Simulation summary

compound & space group & system & theory & remark & pair binding energy (positive when binding is favorable) [eV] \\
\hline
Cu & Fm-3m & substitutional-interstitial F-O pair (F on the Cu site), 108-site supercell, 2.48 Å apart, sharing no host neighbours, O beside 5 Cu & PBEsol on rescaled r²SCAN geometries & not checked against measurements; the interaction reaches far, so further shells and periodic images may matter & 0.737 \\